| crystal | space group | method | remark | result | observed |
|---|---|---|---|---|---|
| K2Na2SeTe | P4mm | TASK | doubtful | hole mass (harmonic mean over directions) 1.231 m_e | - |
| GaCs2F5 | P4/mmm | DFT (PBEsol) | - | hole mass (harmonic mean over directions) 4.574 m_e; shear modulus (Hill average) 13.64 GPa; Young's modulus (Hill average) 34.57 GPa; elastic constant C11 41.16 GPa; elastic constant C12 5.74 GPa | - |
| ScLaRb2S4 | P2/m | mBEEF | - | hole mass (harmonic mean over directions) 0.789 m_e | - |
| LuSbO4 | C2/m | optB88-vdW | doubtful | hole mass (harmonic mean over directions) 6.577 m_e | - |
| ordered Cs1.5K0.5PtH2 | P-4m2 | MGGAC | - | hole mass (harmonic mean over directions) 2.864 m_e | - |
| BiSbTe3 | P2/m | r²SCAN+D4 | - | hole mass (harmonic mean over directions) 0.155 m_e; energy of mixing from Sb2Te3 and Bi2Te3 in the R-3m structure 2.182 meV/atom | BiSbTe3 (R-3m): hole mass 0.14 m_e (single crystal, cyclotron mass, field normal to sample surface, p-type metallic sample, Shubnikov-de Haas oscillations) |
| Ni4ZrHf2Sb4 | I-42m | N12 | - | hole mass (harmonic mean over directions) 0.597 m_e | - |
| Cd2MgZn3Te6 | P1 | DFT (PBEsol) | - | hole mass (harmonic mean over directions) 0.202 m_e; shear modulus (Hill average) 17.54 GPa; Young's modulus (Hill average) 46.49 GPa; highest zone-centre vibration of the computed cell 254.6 cm⁻¹; energy of mixing from CdZn2Te3 and CdMg2Te3 in the Imm2 structure 5.754 meV/atom; Poisson's ratio (Hill average) 0.325 | - |
| SnZnAg2Te4 | I-4 | r²SCAN+SOC | doubtful: the gap is so narrow that the bands may be inverted | hole mass (harmonic mean over directions) 0.075 m_e | - |
| Sn3S5Te | P31m | r²SCAN+rVV10 | doubtful | hole mass (harmonic mean over directions) 0.986 m_e | - |
| Sn2SrCs2Se2S2 | C2/m | DFT (PBEsol) | - | hole mass (harmonic mean over directions) 0.625 m_e; shear modulus (Hill average) 7.78 GPa; Young's modulus (Hill average) 20.87 GPa; highest zone-centre vibration of the computed cell 279.9 cm⁻¹; Poisson's ratio (Hill average) 0.342; longitudinal speed of sound in a polycrystal 2.643 km/s | - |
| AlInZnSeTe3 | P1 | DFT (PBEsol) | - | hole mass (harmonic mean over directions) 0.258 m_e; shear modulus (Hill average) 18.54 GPa; Young's modulus (Hill average) 46.86 GPa; Poisson's ratio (Hill average) 0.264; longitudinal speed of sound in a polycrystal 3.288 km/s | - |